Calculated properties

| compound | symmetry | system | theory | remark | result | experiment |
|---|---|---|---|---|---|---|
| AlZnZr₂ | I4/mmm, tetragonal | substitutional lead on the aluminum site, 1-in-8 replacement | TM | doubtful: it includes the strain energy of another functional's geometry | substitution energy 0.5 eV | - |
| Sc5Sb4Se | Immm | (100) surface, 8.1 Å film | hybrid DFT (HSE06) | - | work function 3.8 eV | - |
| MoTa₃(010) | P2₁/m, monoclinic | film 4.6 angstroms in thickness | DFT (PBEsol) | - | density of states within about 0.2 eV of the Fermi level 1.312 states/eV per atom | - |
| GaBiTe2 | R-3m | - | hybrid DFT (HSE06) | - | theoretical band gap 0.4 eV | - |
| Sc₄TeSe₃Cl₄ | Fmm2, orthorhombic | - | SG4 | - | mean electron effective mass 1.68 electron masses | - |
| La2YSn | P4/mmm | - | DFT (PBEsol) | - | density of states within about 0.4 eV of the Fermi level 1.199 states/eV per atom; shear modulus (Hill average) 30.23 GPa; Young's modulus (Hill average) 75.42 GPa; elastic constant C11 75.90 GPa; elastic constant C12 27.76 GPa; elastic constant C13 39.58 GPa | - |
| chalcopyrite copper aluminium disulphide | I4̄2d, tetragonal | substitutional vanadium on the copper site, 1-in-10 replacement | DFT (r2SCAN) | doubtful | theoretical widest gap near the Fermi level 0.559 eV | undoped CuAlS2 (chalcopyrite, I-42d): band gap = 3.5 eV (298 K) |
| Ga2AlSb3 | P63mc | - | DFT (r2SCAN) | - | lattice constant a 4.332 Å; lattice constant c 21.44 Å | - |
| Y₅GeTe₄ | I4/m, tetragonal | - | PET-OMAD-S (machine-learned potential) | - | elastic constant C44 12.29 GPa; Poisson's ratio (Hill average) 0.314; longitudinal speed of sound in a polycrystal 4.067 km/s; transverse speed of sound in a polycrystal 2.119 km/s; elastic Debye temperature 234.6 K | - |
| inverse perovskite Ba3PbO | Pm-3m | - | HSE12s | - | theoretical band gap 0.0 eV | - |
| TlPS₃(110) | Immm, orthorhombic | film 20.5 angstroms in thickness | HISS | doubtful: the k-points may have missed a band edge, or a crossing of bands | theoretical band gap 3.4 eV | - |
| A15 trichromium silicide | - | substitutional silver on the silicon site, 1-in-8 replacement | r²SCAN+rVV10 | - | substitution energy 4.1 eV | - |
| Y₈SbAs₃Te₄ | R3̄m, rhombohedral | neutral antisite antimony on the arsenic sublattice, 32-atom supercell | DFT (r2SCAN) | - | mean outward shift of the defect site's first shell of neighbours 0.120 Å; largest shift of a host atom 0.124 Å | - |
| TaRb₂F₂Br₄ | C2/m, monoclinic | - | hybrid DFT (HSE06) | - | density of states within about 0.4 eV of the Fermi level 0.288 states/eV per atom | - |
| Ga₂In₂PSb₃ | Amm2, orthorhombic | neutral antisite phosphorus on the gallium sublattice (next to 4 Sb), 32-atom supercell | hybrid DFT (HSE06) | - | theoretical gap between filled and empty levels 0.000 eV | - |
| Sc₂S₃ (discandium trisulfide) | C2/c, monoclinic | substitutional phosphorus on the sulfur site (site 1 of 2), 1-in-30 replacement | TASK | - | net spin moment of the cell 1 μB; largest spin moment on one atom 0.381 μB | - |
| Zr₁₂C₆As₂PSe₃ | P6̄2m, hexagonal | - | DFT-LDA | - | density of states within about 0.4 eV of the Fermi level 0.395 states/eV per atom | - |
| La2Pd2Te | P4/mbm | (100) surface, 11.7 Å film | MACE-MPA-0 (machine-learned potential) | - | surface energy 0.7 J/m² | - |
| Ni₂CoRu₃(010) | Cm, monoclinic | film 3.9 angstroms in thickness | DFT (PBEsol) | - | work function 4.5 eV | - |
| Zn₂BaSi₂(100) | I4/mmm, tetragonal | film 6.7 angstroms in thickness | DFT (PBEsol) | - | work function 3.6 eV | - |
| AlPdPt₂ | Fmmm, orthorhombic | neutral platinum vacancy (12-fold site), 32-atom supercell, elemental reference states | DFT (r2SCAN) | - | formation energy 1.9 eV | - |
| SnPtO4 | I41md | (110) surface, 9.3 Å film | HISS+SOC | - | ionization potential 8.7 eV | - |
| MgMnF4 | C2/c | (001) surface, 5.5 Å film | vdW-DF2 | - | ionization potential 5.8 eV | - |
| TaSi₂C₃ | I4̄m2, tetragonal | neutral hydrogen in an interstitial position, 30-atom supercell, elemental reference states | MS-PBEl | doubtful: it includes the strain energy of another functional's geometry | formation energy 0.5 eV | - |